{"formula": "monoclinic HfS8Sn2Zr", "sg": "C2/m", "case": "uniaxially strained by +1% along [010]", "xc": "MACE-MPA-0+D3(BJ) (machine-learned potential)", "energy relative to the unstrained cell [meV/atom]": 0.548, "uniaxial stress, positive in tension [GPa]": 0.758}